crystal, space group, case, functional, remark, result
Ti₆BSi₂, #189, "biaxial ε_∥ = +1.6%, (0001) plane", GGA-PBE, -, mean density of states in a window of roughly ±0.2 eV centred on E_F 0.646 states/eV per atom; strain energy per atom 6.520 meV/atom; half-trace of the in-plane stress tensor (compression negative) 4.474 GPa
NiAs-type PtSn, #194, -, GGA-PBEsol, -, mean density of states in a window of roughly ±0.2 eV centred on E_F 0.366 states/eV per atom; mean Fermi velocity ⟨v_F⟩ 9.672 10⁵ m/s; direction-averaged Drude plasma frequency 7.285 eV; in-plane Drude plasma frequency 7.941 eV; intraband plasma frequency ω_p (E ∥ c) 5.752 eV; ρ_0λ averaged over transport directions 10.14 10⁻¹⁶ Ω m²
InCuNiSn, #216, -, GGA-PBE, -, mean density of states in a window of roughly ±0.2 eV centred on E_F 0.500 states/eV per atom; mean Fermi velocity ⟨v_F⟩ 7.152 10⁵ m/s
ZrW3Si4, Pmm2, "+1% uniaxial strain along [010], other dimensions held", GGA-PBE, -, mean density of states in a window of roughly ±0.2 eV centred on E_F 0.446 states/eV per atom
Ga₃AlAsSb₃, #156, "biaxial ε_∥ = -2%, (101̄0) plane", GGA-PBE, -, mean density of states in a window of roughly ±0.2 eV centred on E_F 0.040 states/eV per atom; strain energy per atom 7.999 meV/atom; half-trace of the in-plane stress tensor (compression negative) -2.237 GPa
RhCuAl₂, #123, -, GGA-PBEsol, -, mean density of states in a window of roughly ±0.2 eV centred on E_F 0.293 states/eV per atom; mean Fermi velocity ⟨v_F⟩ 7.180 10⁵ m/s; G_VRH 72.68 GPa; E_Hill 190.3 GPa; stiffness matrix element C11 228.1 GPa; stiffness matrix element C12 132.2 GPa
Mg₃ZnSe₄, #221, -, r²SCAN, doubtful, mean density of states in a window of roughly ±0.2 eV centred on E_F 0.022 states/eV per atom
ScNi₅, #191, -, DFT-LDA, -, mean density of states in a window of roughly ±0.2 eV centred on E_F 1.308 states/eV per atom; largest atomic spin magnetic moment 0.001 μB
CdFeO₂, #123, external pressure of 3 GPa, PW91+U, -, mean density of states in a window of roughly ±0.2 eV centred on E_F 0.069 states/eV per atom; degree of spin polarisation around E_F 63.95 %; largest atomic spin magnetic moment 3.701 μB
MnP-type WP, Pnma, "+1% uniaxial strain along [100], other dimensions held", r²SCAN, -, mean density of states in a window of roughly ±0.2 eV centred on E_F 0.386 states/eV per atom
In₂Au₃Sn₂, #12, in the unit cell of In₂Cu₃Sn₂, WC, -, mean density of states in a window of roughly ±0.2 eV centred on E_F 0.343 states/eV per atom
Ga3AsSb2, P3m1, "+3% biaxial strain in the (0001) plane, other dimensions held", MS2, -, mean density of states in a window of roughly ±0.2 eV centred on E_F 0.031 states/eV per atom
Nb4IrCu3, P4/mmm, -, DFT-LDA, -, mean density of states in a window of roughly ±0.2 eV centred on E_F 0.749 states/eV per atom
HfTe₂, #164, -, DFT-LDA, -, mean density of states in a window of roughly ±0.2 eV centred on E_F 0.305 states/eV per atom; mean Fermi velocity ⟨v_F⟩ 5.536 10⁵ m/s; G_VRH 27.64 GPa; E_Hill 66.86 GPa; stiffness matrix element C11 88.09 GPa; stiffness matrix element C12 18.83 GPa
MnZnTe₂, #166, "under uniaxial strain of +2.4% in the [0001] direction, other dimensions fixed", GGA-PBE, -, mean density of states in a window of roughly ±0.2 eV centred on E_F 0.497 states/eV per atom; mean Fermi velocity ⟨v_F⟩ 4.993 10⁵ m/s; degree of spin polarisation around E_F 4.24 %; largest atomic spin magnetic moment 3.714 μB
TaNbN₂, #187, -, GGA-PBEsol, -, mean density of states in a window of roughly ±0.2 eV centred on E_F 0.190 states/eV per atom; mean Fermi velocity ⟨v_F⟩ 4.578 10⁵ m/s